Calculated properties

## Heusler Ru2HfSn [Fm-3m, #225]
hybrid DFT (HSE06) results
calculated smallest valence-to-conduction band separation at the same k-point: 0.41 eV
calculated E_gap with SO coupling: 0.33 eV

## orthorhombic SnO2 (stannic oxide) [Pbcn, #60]
hybrid DFT (HSE06) results
calculated smallest valence-to-conduction band separation at the same k-point: 3.16 eV
D_calc: 7.01 g/cc
ΔE vs. competing phases: 17 meV atom⁻¹
experimental value: SnO2 (P42/mnm): band gap 3.6 eV (bulk); SnO2 (cassiterite, tetragonal, P42/mnm): density 6.992 g/cm³ (X-ray)

## cubic Ga2O3 (gallium(III) oxide) [Ia-3, #206]
hybrid DFT (HSE06) results
calculated smallest valence-to-conduction band separation at the same k-point: 4.45 eV
D_calc: 6.27 g/cc
experimental value: Ga2O3 (α, R-3c): density 6.4 g/cm³; Ga2O3 (β, C2/m): smallest direct gap 4.9 eV (ARPES)

## tetragonal Al2TeSe2 [I41md, #109]
hybrid DFT (HSE06) results
calculated smallest valence-to-conduction band separation at the same k-point: 3.39 eV
calculated E_gap with SO coupling: 3.13 eV

## MgGaSiN3 [P21]
hybrid DFT (HSE06) results
calculated smallest valence-to-conduction band separation at the same k-point: 4.89 eV
calculated E_gap with SO coupling: 4.82 eV
D_calc: 4.20 g/cc
ΔE vs. competing phases: 15 meV atom⁻¹

## monoclinic MgZnSi2N4 [Pc, #7]
hybrid DFT (HSE06) results
calculated smallest valence-to-conduction band separation at the same k-point: 5.55 eV

## luzonite-type InGa3As4
HSE06+D3 results
calculated smallest valence-to-conduction band separation at the same k-point: 1.16 eV
calculated E_gap with SO coupling: 1.04 eV
D_calc: 5.55 g/cc
ΔE vs. competing phases: 19 meV atom⁻¹
experimental value: In0.25Ga0.75As (alloy, F-43m): band gap 1.18 eV (film, strained on GaAs, optical measurement)

## tetragonal KNaSr4Ti4Ta2N12 [P4/nmm, #129]
hybrid DFT (HSE06) results
calculated smallest valence-to-conduction band separation at the same k-point: 1.31 eV

## cubic In3TaSe4 (indium tantalum selenide) [I-43m, #217]
hybrid DFT (HSE06) results
calculated smallest valence-to-conduction band separation at the same k-point: 2.19 eV

## orthorhombic Sr3GeO [Pnma, #62]
hybrid DFT (HSE06) results
calculated smallest valence-to-conduction band separation at the same k-point: 0.78 eV
calculated E_gap with SO coupling: 0.74 eV

## monoclinic P2O3 (diphosphorus trioxide) [P21, #4]
HSE06+D3 results
calculated smallest valence-to-conduction band separation at the same k-point: 1.85 eV
D_calc: 2.57 g/cc
ΔE vs. competing phases: 58 meV atom⁻¹
experimental value: P2O3 (P21/m): density 2.14 g/cm³

## tetragonal SrCa2AlO4F [I4/mcm, #140]
hybrid DFT (HSE06) results
calculated smallest valence-to-conduction band separation at the same k-point: 6.90 eV